r²SCAN+rVV10 predicts that Ag₃TaTe₄ (space group P4̄3m, No. 215) has a lowest antisite pair formation energy of 2.52 eV.